DFT results

Formula & Symmetry & Case & Theory & Remark & Result \\
\hline
orthorhombic TiSnS4 & Cmmm, No. 65 & - & PBEsol & doubtful & density of states within about 0.2 eV of the Fermi energy 0.140 states/eV per atom \\
BiSbO2Te2 & Cmmm & at 3 GPa & optB88-vdW & - & density of states within about 0.2 eV of the Fermi energy 0.351 states/eV per atom \\
hexagonal ZnGeN2 & P-6m2, No. 187 & - & vdW-DF-cx & - & density of states within about 0.2 eV of the Fermi energy 0.396 states/eV per atom \\
NiCu3 & I4/mmm & - & LDA & - & density of states within about 0.2 eV of the Fermi energy 0.425 states/eV per atom; avg. Fermi velocity vF 6.005 10⁵ m/s \\
HfSnSe2Te2 & - & sheet, +1.5% biaxial strain in its plane & RPBE & - & density of states within about 0.2 eV of the Fermi energy 0.277 states/eV per atom \\
PdS2 & P63/mmc & - & optB88-vdW & doubtful & density of states within about 0.2 eV of the Fermi energy 0.310 states/eV per atom \\
Hf2Ni2Al & P4/mbm & +1.6% biaxial strain in the (001) plane & PBE & - & density of states within about 0.2 eV of the Fermi energy 0.606 states/eV per atom; elastic strain energy 4.124 meV atom⁻¹; average in-plane stress (σxx + σyy)/2 (tensile > 0) 2.942 GPa \\
tetragonal TaGeSi & I4mm, No. 107 & on the lattice of WGeSi & LDA & - & density of states within about 0.2 eV of the Fermi energy 0.273 states/eV per atom; avg. Fermi velocity vF 7.755 10⁵ m/s \\
monoclinic TaSi3C2Ge2 & Pm, No. 6 & at 20 GPa & LAK & - & density of states within about 0.2 eV of the Fermi energy 0.214 states/eV per atom \\
PrFe2GaPb & I4mm & - & LDA & not the ground state; 4f moments left out & density of states within about 0.2 eV of the Fermi energy 0.975 states/eV per atom; spin polarisation near the Fermi level -48.51 %; largest local magnetic moment (spin contribution) 1.699 μ_B \\
HfTi3Si4 & Pmmm & - & PBE & - & density of states within about 0.2 eV of the Fermi energy 0.543 states/eV per atom \\
trigonal Ag2InSn & P3m1, No. 156 & +0.8% biaxial strain in the (0001) plane & r2SCAN & doubtful & density of states within about 0.2 eV of the Fermi energy 0.347 states/eV per atom \\
BaSrDyTaO6 & F-43m & - & PBE & - & density of states within about 0.2 eV of the Fermi energy 0.748 states/eV per atom; spin polarisation near the Fermi level -100 %; largest local magnetic moment (spin contribution) 4.821 μ_B \\
orthorhombic TiNbSi2 & Cmmm, No. 65 & -2.4% biaxial strain in the (001) plane & PBEsol & - & density of states within about 0.2 eV of the Fermi energy 0.555 states/eV per atom; elastic strain energy 10.55 meV atom⁻¹; average in-plane stress (σxx + σyy)/2 (tensile > 0) -4.385 GPa \\
Ta2TiC3 & P-3m1 & +3% uniaxial strain along [0001] & PBE & - & density of states within about 0.2 eV of the Fermi energy 0.317 states/eV per atom \\
trigonal MnRuCo2Pb2 & P-3m1, No. 164 & +0.75% uniaxial strain along [1-100] & revPBE & - & density of states within about 0.2 eV of the Fermi energy 0.557 states/eV per atom; spin polarisation near the Fermi level 16.76 %; largest local magnetic moment (spin contribution) 3.391 μ_B \\